DFT results

| crystal | space group | system | theory | remark | result |
|---|---|---|---|---|---|
| CaAgRhH6 | F-43m | neutral Ag vacancy, 72-atom cell, from the pure elements | HSE06 | doubtful: it includes the strain energy of another functional's geometry | energy of formation 2.51 eV |
| rhombohedral AlGa₃N₄ | R3m | (112̄0) slab, thickness t = 7.9 Å | r2SCAN+D4 | - | surface energy γ 2.39 J m⁻² |
| trigonal Cu₂IrMg₃ | P3̄m1 | neutral point defect Cu_Mg (next to 5 Cu and 3 Ir), simulation box of 48 atoms | r2SCAN | - | electronic DOS in a window of about ±0.4 eV centered on the Fermi energy 0.305 states/eV per atom |
| GeSi7 | Pmn21 | neutral Si interstitial, 32-atom cell | r2SCANh | doubtful | calculated ε(lowest unoccupied) − ε(highest occupied) 0.102 eV |